monoclinic B2NP (#8), biaxially strained by +0.75% in the (001) plane by DFT (PBEsol) => longest B–X distance (X = first-shell neighbor) 1.938 Å, strain along the (001) plane normal -0.288 %
orthorhombic CoB (#62) by DFT-LDA => longest B–X distance (X = first-shell neighbor) 2.109 Å
orthorhombic AlB5N6 (#38), 1 GPa by rev-vdW-DF2 => longest B–X distance (X = first-shell neighbor) 1.541 Å, volumetric change -2.635 %
orthorhombic InB2AlP4 (#38), -1% strain applied along the [001] axis by DFT (PBEsol) => longest B–X distance (X = first-shell neighbor) 2.082 Å, average transverse strain 0.314 %
Fe3CoB4 (Pm), +2% uniaxial strain along [001] by DFT (PBE) => longest B–X distance (X = first-shell neighbor) 1.796 Å, average transverse strain -0.611 %
orthorhombic Co2MoB4 (#71), biaxially strained by +3% in the (010) plane by DFT (PBEsol) => longest B–X distance (X = first-shell neighbor) 2.048 Å, strain along the (010) plane normal -2.142 %
AlB3N4 (Pmm2), at 3 GPa by rev-vdW-DF2 => longest B–X distance (X = first-shell neighbor) 1.497 Å, volumetric change -6.104 %
orthorhombic YB3O6 (#72), biaxially strained by +1.2% in the (100) plane by r2SCAN meta-GGA => longest B–X distance (X = first-shell neighbor) 1.466 Å, strain along the (100) plane normal -0.804 %
FeCoB (Ima2) by DFT (PBEsol) => longest B–X distance (X = first-shell neighbor) 2.139 Å
monoclinic AlBN2 (#8), 8 GPa by rev-vdW-DF2 => longest B–X distance (X = first-shell neighbor) 1.524 Å, volumetric change -8.673 %
orthorhombic CrB (#63), +1% strain applied along the [010] axis by r2SCAN meta-GGA => longest B–X distance (X = first-shell neighbor) 1.771 Å, average transverse strain -0.220 %
orthorhombic AlNbB4 (#47) by DFT (PBE) => longest B–X distance (X = first-shell neighbor) 1.804 Å